Computed values

- TaSiP(100) surface [P4/nmm], 6.8 Å film: r²SCAN+SOC density of states within about 0.2 eV of the Fermi level 0.436 states/eV per atom
- Ca2PtO4 [Pbam]: MACE-MPA-0 (machine-learned potential) shear modulus (Hill average) 50.64 GPa, Young's modulus (Hill average) 131.7 GPa, Poisson's ratio (Hill average) 0.301, longitudinal speed of sound in a polycrystal 5.330 km/s, transverse speed of sound in a polycrystal 2.846 km/s, elastic Debye temperature 403.9 K
- Sc3Co2Pd intermetallic [P4/mmm]: r²SCAN lattice constant a 3.195 Å, lattice constant c 9.601 Å
- Sc5Al3N8 (scandium aluminum nitride) [P2/m], Hg_{Al} defect (site 1 of 2), 1 in 6: optB88-vdW calculated gap between filled and empty levels 0.000 eV
- LaTa2Fe3 [P4/mmm], (110) surface, 8.6 Å film: r²SCAN work function 3.54 eV
- Mn6CoGe [C2/m]: PBEsol+DMFT largest lasting moment of a d shell in the paramagnet 3.010 μB, largest instantaneous moment of a d shell 3.321 μB
- HfTa5C6 (hafnium tantalum carbide) [C2/m]: r²SCAN density of states within about 0.4 eV of the Fermi level 0.265 states/eV per atom
- Ti6Rh7Al16 [Fm-3m], Au substituting for Rh (site 1 of 2), 1 in 7: PET-OMat-S (machine-learned potential) substitution energy 0.92 eV
- HfCuZn intermetallic [P-62m], (10-10) face, 5.8 Å film: PET-OMAD-S (machine-learned potential) surface energy 2.18 J/m2
- HfRhAs (hafnium rhodium arsenide) [Pnma], (010) face, 7.8 Å film: r²SCAN+SOC density of states within about 0.2 eV of the Fermi level 0.502 states/eV per atom
- YCo2Zn10 [C2/m], neutral Zn-on-Co antisite, 26-atom cell: HSE density of states within about 0.4 eV of the Fermi level 0.269 states/eV per atom, spin polarisation near the Fermi level -8.80 %, net spin moment of the cell 5.698 μB, largest spin moment on one atom 1.908 μB
- HfZr3N2 (hafnium zirconium nitride) [Amm2], S_{N} defect (next to 1 Hf and 5 Zr), 1 in 8: vdW-DF3-opt2 density of states within about 0.4 eV of the Fermi level 0.483 states/eV per atom
- MnCo5Zn2 intermetallic [I4/mmm]: GGA-PBEsol magnetic moment 1.12 μB/atom
- BeAg2SnS4 (beryllium silver tin sulfide) [I-42m], (100) face, 5.2 Å film: r²SCAN electron affinity 4.65 eV
- CuNiO2 (copper nickel oxide) [C2/m], (100) face, 4.8 Å film: r²SCAN+rVV10 (remark: doubtful) ionization potential 5.10 eV
- Hf2Pt3S7Se3, neutral Pt-on-Hf antisite (next to 1 S and 5 Se) in a sheet, 30-atom cell, from the pure elements: HSE (remark: doubtful: it includes the strain energy of another functional's geometry) formation energy 3.46 eV
- In2AlSb3 (indium aluminum antimonide) [Imm2]: PET-OMat-S (machine-learned potential) volume 34.3 Å³/atom
- IrBi2 intermetallic [C2/m], (001) face, 11.7 Å film: GGA-PBEsol surface energy 0.63 J/m2
- CsIO3(110) surface [Pmn21], 15.0 Å film: HSE mean distance to the nearest neighbour 2.070 Å, distance between the film's outermost nuclei 15.04 Å, shortest distance between two atoms 1.785 Å
- Sr2Si [Pnma]: DFT-LDA calculated band gap 0.23 eV
- BaCaZn2Sn2 intermetallic [P-3m1]: GGA-PBEsol (remark: without LO-TO splitting) highest zone-center phonon 194 cm-1
- W3Se4STe [Cm]: r²SCAN+D3(BJ) hole mass (harmonic mean over directions) 0.864 m_e, energy of mixing from W3Se5Te and W3S5Te in the Cm structure 0.535 meV/atom
- Sc6Sn2O [Fm-3m]: MS-PBEl density of states within about 0.2 eV of the Fermi level 1.217 states/eV per atom
- Sc4O [Cmce], (110) surface, 5.6 Å film: GGA-PBEsol density of states within about 0.2 eV of the Fermi level 1.783 states/eV per atom